First-principles data

According to r²SCAN+U, HgInUBr6 [P-31c] has a hole mass (in the ab plane) of 3.6 m_e and a hole mass (along c) of 12 m_e.
According to DFT-r2SCAN, NiHf₃S₆ [R3̄] has a resistivity times mean free path along worst axis of 61.1 ×10⁻¹⁶ Ω m².
At the r²SCAN+rVV10 shifted to the HSE06 gap level, Cs₂Ce₂SnSe₆ [C2/m] shows a calculated onset above band gap of 0.16 eV, an onset of direct absorption at 10 per μm of 1.74 eV, a direct absorption at 589 nm of 0.13 per μm and an efficiency of an ideal solar cell 0.5 μm thick by direct absorption of 24.8 %.
At the r²SCAN+rVV10 level, MgCr2Te4 [Fd-3m] shows a mean spins with what they induce (Cr) of 3 μB.
At the DFT-r2SCAN level, CrMnRu₂ [Amm2] shows a plasma frequency of 3.47 eV, a rms Fermi velocity of 3.02 ×10⁵ m/s, a resistivity times mean free path of 13.3 ×10⁻¹⁶ Ω m², a lowest plasma frequency of 2.11 eV, a highest plasma frequency of 4.00 eV and a resistivity times mean free path along best axis of 9.94 ×10⁻¹⁶ Ω m².
According to DFT-r2SCAN, LaRhCuZn [R3m] has a width of hyperbolic range of 0.00 eV and a mean interband ε2 from 800 to 2500 nm of 38.
According to DFT-r2SCAN, V4InSnC2 [P-6m2] has a resistivity times mean free path along worst axis of 32.9 ×10⁻¹⁶ Ω m².
At the DFT-r2SCAN level, trilead bis(orthophosphate) [C2/c] shows an electron effective mass of 0.72 m_e.
At the r²SCAN+rVV10 level, RbCuTiTe₂Se [P2₁/m] shows an electrons per atom (filled shells, Rb 4p) of 6.0, a band centre from the Fermi level (filled shells, Rb 4p) of -12.04 eV, an electrons per atom (filled shells, Cu 3d) of 9.8, a band centre from the Fermi level (filled shells, Cu 3d) of -2.89 eV, an electrons per atom (filled shells, Ti 3d) of 2.7 and a band centre from the Fermi level (filled shells, Ti 3d) of -2.82 eV.
According to DFT-r2SCAN, Ra₂CeO₄ [Pbam] has a mean Bader charge (Ra) of 1.57 e, a mean Bader charge (Ce) of 2.29 e and a mean Bader charge (O) of -1.36 e.
According to r²SCAN+U, chromic arsenate [Cmmm] has a quadrupole coupling size (As) of 60.0 MHz and a highest NQR line (As) of 31.1 MHz.
According to r²SCAN+U+rVV10, Rb₃Cu₂Br₂Cl₅ [I4/mmm] has a plasma frequency of 1.73 eV, a rms Fermi velocity of 4.51 ×10⁵ m/s, a resistivity times mean free path of 77.3 ×10⁻¹⁶ Ω m², a lowest plasma frequency of 0.05 eV, a highest plasma frequency of 2.12 eV and a resistivity times mean free path along best axis of 51.5 ×10⁻¹⁶ Ω m².
At the r²SCAN+rVV10 level, Sr₄P [Pm3̄m] shows an electrons per atom (filled shells, P 3p) of 5.0 and a band centre from the Fermi level (filled shells, P 3p) of -2.27 eV.
According to DFT-r2SCAN, CrBe₁₂ [I4/mmm] (remark: metallic, and in good metals electrons carry most of the heat) has a bulk over shear modulus of 0.81, a longitudinal sound speed of 11.3 km/s, a transverse sound speed of 7.76 km/s, a mean sound speed of 8.45 km/s, a Debye temperature of 1244 K and a minimum lattice thermal conductivity of 3.7 W/(m K).
At the r²SCAN+rVV10 shifted to the HSE06 gap level, Cs₂NaTl₃Cl₆ [C2/m] shows a refractive index at 589 nm (at 32° from c) of 1.86, a refractive index at 589 nm (along b) of 1.87 and a refractive index at 589 nm (at 12° from a) of 1.88.
According to DFT-r2SCAN, CaMg2 [P63/mmc] has a plasma frequency of 4.22 eV, a rms Fermi velocity of 5.89 ×10⁵ m/s, a resistivity times mean free path of 17.3 ×10⁻¹⁶ Ω m², a lowest plasma frequency of 4.13 eV, a highest plasma frequency of 4.39 eV and a resistivity times mean free path along best axis of 16.3 ×10⁻¹⁶ Ω m².